Calculated properties

zinc-blende indium(III) phosphide (F-43m), In-site Ti
functional: r²SCAN+rVV10 with HSE06 band edges
remark: this method missed its lab check on levels
zero-phonon transition energy for hole capture by the q = 0 defect: 0.88 eV
Franck–Condon relaxation energy on hole trapping by the 0 charge state: 0.13 eV
mean phonon energy of the q → q + 1 hole-capture transition with q = 0: 33 meV
Huang–Rhys factor (lower bound) for hole capture in the 0 charge state: 4.0
classical barrier for nonradiative hole capture in charge state 0: 1.05 eV
emission FWHM at 300 K for hole capture in charge state 0: 0.21 eV

amorphous SiOCN containing 11 atomic percent hydrogen (modeled as Si40O40N18C10H14), one CH4 molecule, at one cell's bottleneck, in a ring of 8 Si, 1 C, 2 N and 5 O atoms, centred 2.04 Å from the nearest atom of the undisturbed glass, closest contact H to H 1.89 Å
functional: rev-vdW-DF2 on r²SCAN+rVV10 geometries
remark: not checked against measurements; the glass is a bond-switching model
energy barrier for permeation from the gas phase to the highest saddle point on the most favourable path through the glass: 0.64 eV
E_TS − E_min for diffusion (TS: highest point of the easiest path through the glass, min: lowest-energy site): 0.95 eV

scission of surface-bound Si(CH3)2(CHCH2) into surface-bound Si(CH3)2 and CH2CH on the Al termination of θ-CuAl2(001)
functional: harmonic transition-state theory on optB88-vdW//rev-vdW-DF2
remark: the same calculation in rev-vdW-DF2 missed its lab check on barriers
log10 of the forward rate constant in s⁻¹ at 200 °C: 4.4
log10 of the forward rate constant in s⁻¹ at 300 °C: 6.0
log10 of the forward rate constant in s⁻¹ at 400 °C: 7.1
base-10 logarithm of the per-site reverse rate constant in s⁻¹ at 300 °C and unit coverages: 3.0

zinc-blende SiGe (F-43m), Sb on Si's site next to interstitial F, an ordered alloy, in its lowest form at each charge
functional: DD-r²SCAN
remark: not checked against measurements
defect relaxation volume for q = 0: 18.7 Å^3
(dE_f/dε_∥)_min over orientations, (001) biaxial strain, tension positive, q = 0: -133 meV/%
biaxial strain coefficient of the defect formation energy ((001) plane, tensile positive), highest value over all orientations, charge state 0: -131 meV/%
strain derivative of the defect formation energy for uniaxial stress along [110] (tensile strain positive), charge state 0, minimum over defect orientations: -77 meV/%
strain derivative of the defect formation energy for uniaxial stress along [110] (tensile strain positive), charge state 0, maximum over defect orientations: -50 meV/%

gas-phase dissociation ScCl3(NCMe) → ScCl2(NCMe) + Cl, NCMe: acetonitrile
functional: r²SCAN-D4//ωB97X-D3(BJ)
remark: not checked against measurements
bond dissociation energy D_0: 4.83 eV

Co substituting for Al at the Σ3 (111)[1-10] symmetric tilt grain boundary in CsCl-type RuAl, 1.62 solute atoms per nm²
functional: PBEsol + Landauer transport
remark: the same calculation in r2SCAN missed its lab check on pure metals' clean boundaries; what a magnetic solute adds depends strongly on the functional; may not be converged
increase in resistance-area product over the clean boundary: 0.27 fΩ m²
resistance–area product (RA): 1.76 fΩ m²
1 − T̄ (T̄ = mean electron transmission probability): 70.9 %
ballistic Landauer conductance per unit area: 0.4021 ×10¹⁵ S/m²

GeH4 on unpassivated NiSi(010) in Pnma notation (short axis = b), associative (non-dissociative) adsorption at 0.89 nm⁻²
functional: r²SCAN+rVV10
remark: partly dissociated, with a bond stretched by over 18%; the thin slab distorts; the surface is metastable, as it has a lower form; at best metastable, as a reacted form is lower in r2SCAN+rVV10
surface preparation energy (distortion to the adsorption geometry): 0.55 eV
adsorbate deformation energy: 1.67 eV
ΔE_int of the deformed adsorbate and slab: -3.05 eV
nonlocal dispersion component of E_ads: -0.25 eV
change in zero-point energy upon adsorption: -0.01 eV
highest-frequency harmonic mode of the adsorbate: 2117 cm-1

TiO2:Al,F (rutile, 1 Al_Ti + 1 F_O in 8 f.u.), film orientation: (001), biaxial strain: +2%, space group: Cm, configuration: lowest in energy found
functional: LDA
remark: not checked against measurements
strain energy E_strain relative to the zero-stress cell: 25.8 meV per formula unit
average in-plane stress (tensile positive): 6.5 GPa

beta-silicon nitride, antisite Si on the N sublattice neighboring an O interstitial, charge 0, spin 1/2, on the N site with 3 Si at a mean 1.74 Å, about C1 symmetry, nucleus: Si with 3 N at 1.75 to 1.78 Å and 1 Si at 2.27 Å, 2.27 Å from the atom with the most spin
functional: PBEsol on HSE06 geometries
remark: this charge is never the stable one; the isotropic part lacks core polarization
isotropic ²⁹Si hyperfine parameter A_iso: 31.1 MHz
silicon-29 dipolar hyperfine coupling constant (A∥ − A_iso)/2: 2.40 MHz

free-standing ML GaTe containing a same-plane V_TeV_Te divacancy
functional: r²SCAN+rVV10
favoured charge state q for E_F in the middle of the gap: 0.00 e

organosilicate glass (SiCOH) with CH3/Si = 1/3 (Si30C10O55H30 model), reaction Si-CH3 + HCl → Si-Cl + CH4 of one molecule with one Si-CH3 bond, scission of a representative 1.83 Å bond, with 3 O and 1 C around the attacked silicon and 3 H and 1 Si around the leaving carbon, whose other bonds lie 110°, 110° and 112° from it
functional: r²SCAN+rVV10
remark: barely checked against measurements; the glass is a bond-switching model; probably about 0.2 eV too low, to judge by coupled cluster on molecules
saddle-point energy (isolated molecule + pristine glass taken as zero): 1.72 eV
transition-state energy above the molecule's lowest state beside the bond: 1.84 eV

amorphous InGaZnO4, Zn atom (bonded to 4 O; 3.89 Å from the defect) at an O vacancy holding two H (charge 0; as two H on metals; the missing O was bonded to 2 Ga and 1 Zn; nearest metals Ga at 1.7 Å, Ga at 1.9 Å, Zn at 2.0 Å, Zn at 3.8 Å and In at 3.9 Å)
functional: LAK on r²SCAN geometries
remark: such values missed their lab check; a learned potential made the glass
zinc-67 quadrupolar coupling C_Q: 17.0 MHz

a 5-layer stack of GaS in AbbA BccB AbbA BccB AbbA stacking, sites lettered from the bottom, anions in capitals
functional: optB86b-vdW
remark: not checked against measurements
unit-cell parameter frozen at the single-layer value: 3.592 angstrom
E_b per interface: 19.28 meV/Å²
potential step ΔV (upper minus lower vacuum): 0.0 mV
out-of-plane 2D polarisation (positive upwards): 0.000 pC/m

the aqueous cleavage of the Si-O bond of SiF3-OSiH3 (a cluster model of SiO2) by HF with H3PO4, 3 further explicit waters, etchant at 1 mol/L, its parts already together, associative path
functional: ωB97M-V/SMD//B3LYP-D4
remark: this method missed its lab check
Gibbs energy change ΔG for forming the prereaction complex from the separated reactants at 25 °C: 35.8 kJ/mol
activation free energy ΔG‡ from the isolated reactants to TS1 at 25 °C (H transfer with formation of the Si-F bond): 37.3 kJ/mol
Gibbs free energy of the first intermediate (adduct) relative to the separated reactants at 25 °C: 4.2 kJ/mol
G_rel(TS2) at 25 °C (Si–O bond making, isolated reactants = 0): 31.4 kJ/mol
ΔG of the second intermediate vs. separated reactants (adduct, 25 °C): 13.4 kJ/mol
Gibbs free energy change for forming the third intermediate (adduct) from the isolated reactants at 25 °C: 1.1 kJ/mol

cubic GaP (gallium(III) phosphide) (F-43m), Cd substituting for Ga at an intrinsic stacking fault (ISF) on (111), q = -1
functional: r²SCAN (VASP)
net atomic charge of Cd from Bader analysis, site nearest the fault plane: 0.6 e
closest cadmium–phosphorus contact at the position nearest the plane of the fault: 2.506 angstrom
off-site shift Δr(Cd) at the site closest to the fault: 0.01 angstrom
Q_Bader(Cd), far from the fault: 0.6 e
shortest Cd–P bond length far from the fault: 2.497 angstrom
off-site shift Δr(Cd) at a site remote from the fault: 0.01 angstrom

gas-phase reaction BMe3(AsH3) → BMe3 + AsH3
functional: r²SCAN-D4//PBE0-D3(BJ)
remark: this method missed its lab check; a ligand is only loosely held
bond strength as the dissociation enthalpy at T = 298 K: 3.1 kJ/mol